monoclinic ordered Hf0.5Ti0.5O2(010) slab in Pc, 10.5 Å thin film by HSE06 hybrid DFT (remark: doubtful: the cells may differ in a second way, such as a distortion that only some of them made, so their differences needn't come from the stated change) => calculated direct gap Eg,dir 5.033 eV
hexagonal close-packed Tc(0001) slab, 13.2 Å thin film by PW91 => N(E) within ~0.2 eV of EF 0.815 states/eV per atom
LuF3 in P-3m1 by HSE06@PBE => calculated band gap 9.88 eV
orthorhombic ordered Hf0.5Ti0.5N in Pmmn by MACE-MPA-0 (machine-learned potential) (remark: without LO-TO splitting) => highest-frequency Γ mode without LO–TO splitting 521 1/cm
SrAl2Si2 in P-3m1, (10-11) surface, 6.5 Å film by PBE+D3 (remark: doubtful: it includes the strain energy of another functional's geometry) => surface energy σ 1.13 J/m²
alpha-Ti(0001) slab, 13.7 Å thin film by MS2 (remark: doubtful: it includes the strain energy of another functional's geometry) => surface energy σ 2.29 J/m²; vs observed: Ti (P63/mmc): mean surface energy 1.7 J/m²
WC-type NbN(11-20) slab, 8.8 Å thin film by DFT (PBEsol) => surface energy σ 3.23 J/m²
cubic ZnAl3 in Pm-3m by DFT (PBE) => N(E) within ~0.2 eV of EF 0.373 states/eV per atom, mean Fermi velocity ⟨vF⟩ 14.42 10⁵ m/s
monoclinic AlGa2PAs2(010) slab in Cm, 7.9 Å thin film by r2SCAN meta-GGA => VBM depth below vacuum 5.50 eV
Al2B4P5N in C222 by r2SCAN meta-GGA => volume per atom 13.0 Å^3/atom
monoclinic ordered HgAl0.5In1.5Te4 in C2 by PBEsol+D3 => electron band mass 0.08 m0
Co2NiSi6 in P-3m1, Zn substituting for Ni, 1 in 4 by DFT (PBE) (remark: doubtful) => N(E) within ~0.4 eV of EF 0.214 states/eV per atom
monoclinic Hf3GeO8 in C2/m by DFT (PBE) => volume per atom 12.1 Å^3/atom
PbFBr in P4/nmm, (100) surface, 4.1 Å film by rev-vdW-DF2 (remark: doubtful: it includes the strain energy of another functional's geometry) => surface energy σ 0.30 J/m²
monoclinic Mo2WHfSeTe7 in Pm by r2SCAN meta-GGA => N(E) within ~0.4 eV of EF 0.294 states/eV per atom
MgSn3O4, nanosheet by HSE06@PBE (remark: doubtful) => electron affinity χ 1.87 eV